{"formula": "hydrogen interstitial (H_i) in amorphous In-Zn oxide with In:Zn = 2:1", "case": "168-atom supercell, sample 4", "xc": "r2SCAN", "remark": "a learned potential made the glass; not checked against measurements; the RPA puts such levels lower in energy; the trap may ionise in a larger cell", "(+1/-1) charge transition level below the conduction band minimum, between the most stable site of each charge state [eV]": -1.14}
{"formula": "peroxide-type STH defect (q = +2) in a-InGaZnO (In/Ga/Zn = 1/4/1)", "case": "on atoms within a few Å of an O site at the VBM, initially bonded to Ga (1.82 Å), Ga (1.91 Å) and In (2.10 Å)", "xc": "HISS", "remark": "a learned potential made the glass; not checked against measurements, and a related check on crystals missed; one site in one model; includes a lasting rearrangement of the glass", "transition level ε(2+/0) measured down from the CBM [eV]": 2.35, "transition level ε(2+/0) measured from the VBM [eV]": 1.64}
{"formula": "oxygen interstitial (O_i) in amorphous In-Zn oxide with In:Zn = 1:5", "case": "where at net charge 0 the defect is a peroxide dumbbell, its two O ends bound to Zn at 1.99/2.01/2.30 Å and 1.96/2.05 Å respectively", "xc": "r2SCAN", "remark": "a learned potential made the glass; not checked against measurements, and a related check on crystals missed; the RPA puts such levels lower in energy; one site in one model; in a larger cell the conduction band may take its electrons", "transition level ε(0/2-) measured down from the CBM [eV]": 0.22}
{"formula": "single F-for-O substitution in an amorphous oxide with cation composition In:Ga:Zn = 4:1:1", "case": "where the removed O had bonds to Ga (1.98 Å), Zn (2.05 Å) and In (2.11 and 2.21 Å)", "xc": "HSE06", "remark": "a learned potential made the glass; not checked against measurements; one site in one model; may include the glass's own relaxation", "transition level ε(+/-) measured down from the CBM [eV]": -0.79}
{"formula": "N on O's site in amorphous InGaZnO4 of low density (5.24 g/cm³)", "case": "at an O site originally bonded to Ga at 1.84 Å, Ga at 1.84 Å, Zn at 2.04 Å", "xc": "HISS", "remark": "a learned potential made the glass; not checked against measurements, and a related check on crystals missed; one site in one model", "transition level ε(+/-) measured down from the CBM [eV]": 1.30, "transition level ε(+/-) measured from the VBM [eV]": 2.08}
{"formula": "single F-for-O substitution in an amorphous oxide with cation composition In:Ga:Zn = 1:3:6", "case": "site-averaged", "xc": "r2SCAN", "remark": "a learned potential made the glass; not checked against measurements; some of its traps are shallow in r2SCAN, and may ionise in a larger cell", "transition level ε(+/-) measured down from the CBM [eV]": -0.70}
{"formula": "interstitial O in amorphous Ga-Zn oxide (Ga:Zn = 2:1)", "case": "at a site where it rests at charge 0 as a peroxide ion, with O bonded to Ga at 2.04 Å, Ga at 2.21 Å, and O bonded to Zn at 1.94 Å, Ga at 2.03 Å", "xc": "DD-PBE0", "remark": "a learned potential made the glass; not checked against measurements, and a related check on crystals missed; one site in one model", "transition level ε(0/2-) measured down from the CBM [eV]": 2.31, "transition level ε(0/2-) measured from the VBM [eV]": 2.35}
{"formula": "oxygen vacancy in amorphous mixed Ga–Zn oxide, metal ratio Ga:Zn = 1:5", "case": "150-atom supercell, sample 3", "xc": "HSE06", "remark": "a learned potential made the glass; not checked against measurements; the RPA puts such levels lower in energy", "(+2/0) charge transition level below the conduction band minimum, between the most stable site of each charge state [eV]": 0.25}